Q: What does DFT-PBEsol give for TiSn3S8 in R-3m, no. 166?
A: The directionally averaged hole effective mass (harmonic mean) is 0.800 m_e.